DFT results

Calculations on a Si₂Ge-back-bonded Ge dangling bond near the interface of SiO2 with strain-free Si0.75Ge0.25(001) (1.4 Å from interface 1 on the Si0.75Ge0.25 side) with HSE06 (remark: one site in one model; this method failed its lab check on Si and SiC) yield a transition level above valence band of Si0.75Ge0.25 (+1/0) of 0.16 eV and a transition level above valence band of Si0.75Ge0.25 (0/-1) of 0.79 eV.